Relaxed structures from a DFT study of these cases:
- the reaction Ru(dmbd)(CO)3 → Ru(dmbd)(CO)2* + CO (Ru(dmbd)(CO)3 = tricarbonyl(2,3-dimethylbutadiene)ruthenium) on amorphous HfO2 with 6.7 OH per nm²
- the reaction O-H* + Ru(dmbd)(CO)3 → O-Ru(CO)3(dmbd·H)* (Ru(dmbd)(CO)3 = tricarbonyl(2,3-dimethylbutadiene)ruthenium) on amorphous HfO2 with 6.7 OH per nm²
- tricarbonyl(2,3-dimethylbutadiene)ruthenium adsorbed on amorphous HfO2 with 6.7 OH per nm²

They can include metastable forms and reference structures, such as a clean host or a free molecule. Learned potentials proposed many of the starting structures, and made any amorphous part.

A slab (C8H24Hf28O65Ru), relaxed in r2SCAN+rVV10 with the first 49 atoms held:
126
Lattice="11.0452 0 0 -0.3012 10.8186 0 0 0 35" pbc="T T F"
H 3.936 6.808 6
O 4.146 7.474 6.655
H 0.503 1.544 7.021
H 2.618 3.776 7.006
O 1.034 0.885 7.479
O 1.971 3.436 7.627
H 6.892 8.544 7.691
O 1.544 9.102 7.87
O 9.528 8.735 8.066
Hf 3.057 7.979 8.209
H 4.377 10.627 8.22
O 2.018 6.307 8.3
O 4.565 9.685 8.312
O 6.901 8.256 8.61
Hf -0.088 9.996 8.558
O 10.165 4.413 8.75
Hf 2.333 1.742 8.914
O 4.261 1.958 8.916
Hf 1.026 4.792 8.981
H 6.879 6.044 8.958
O 9.872 0.572 9.287
O 6.962 5.309 9.578
O 7.57 2.533 9.751
Hf 8.725 8.243 9.782
O 1.72 0.124 9.932
Hf 5.617 9.168 10.042
O 1.548 3.061 10.13
Hf 8.717 4.309 10.109
O 3.958 7.954 10.117
Hf 5.618 2.347 10.356
O 9.403 6.454 10.39
O 10.53 9.066 10.431
O 5.564 0.263 10.567
Hf 8.797 1.012 10.78
O 7.66 9.826 10.836
O 0.983 5.385 10.872
O 5.046 4.194 10.951
O 6.887 7.56 10.973
O 9.74 2.813 11.216
Hf 6.206 5.764 11.69
O 1.466 8.172 11.661
Hf 0.732 10.249 11.7
Hf -0.152 6.857 11.828
Hf 0.517 3.438 11.92
O 7.726 4.499 11.956
O 4.279 2.08 12.061
O 6.846 1.814 12.203
Hf 3.387 7.977 12.179
O 5.192 9.052 12.168
O 9.968 0.169 12.246
O 0.994 1.485 12.336
O 4.181 6.114 12.339
O 2.796 10.176 12.541
Hf 5.166 0.296 12.634
O 10.294 5.044 12.596
Hf 7.389 8.713 12.749
Hf 4.032 3.985 12.786
O 9.406 8.101 12.796
O 2.083 3.924 13.16
O 6.745 6.893 13.465
O 6.694 10.462 13.516
Hf 7.486 3.126 13.609
O 5.785 4.249 13.616
O 0.452 9.903 13.72
O 0.383 6.876 13.922
Hf 10.781 1.069 13.974
O -0.078 3.158 14.206
O 3.017 8.118 14.243
O 8.849 1.721 14.257
O 4.423 0.144 14.52
Hf 10.219 5.149 14.582
Hf 2.239 10.087 14.747
O 8.275 4.699 14.789
Hf 10.158 8.594 14.761
H 5.814 4.852 14.93
O 7.948 8.766 14.853
O 3.218 5.246 15.042
O 1.549 1.237 15.07
O 6.568 1.854 15.135
O 3.881 2.851 15.134
Hf 1.85 3.328 15.137
Hf 7.926 0.135 15.19
O 9.645 10.528 15.341
Hf 7.416 6.698 15.358
Hf 1.912 6.817 15.369
O 9.45 6.829 15.613
O 0.752 5.041 15.813
O 5.894 5.312 15.845
O 1.001 8.636 15.853
Hf 4.872 1.383 16.034
H 5.923 9.486 16.636
O 6.038 10.467 16.578
O 3.052 10.761 16.71
Hf 4.181 4.771 16.81
O 6.519 7.704 16.87
O 2.413 3.561 17.21
O 2.914 6.506 17.192
H 2.671 0.113 17.367
H 5.943 7.173 17.447
O 5.058 2.925 17.515
H 1.715 4.073 17.635
O 8.994 2.723 17.71
C 8.439 1.714 17.821
O 9.646 8.974 17.825
C 8.778 9.731 17.875
H 3.068 6.99 18.006
H 5.792 2.885 18.135
Ru 7.661 0.074 18.308
O 4.942 5.688 18.464
H 4.217 9.455 18.512
H 4.943 0.965 19.047
H 5.658 5.275 18.953
H 5.091 8.139 19.324
C 4.737 9.163 19.428
C 5.908 0.73 19.487
H 7.074 7.658 19.701
C 5.821 10.147 19.747
H 6.223 1.462 20.225
H 3.997 9.182 20.236
C 7.107 9.766 20.193
C 8.365 0.033 20.32
H 8.583 8.232 20.416
C 7.499 8.339 20.439
H 9.09 10.558 20.513
H 8.076 0.936 20.848
H 7.155 8.026 21.429
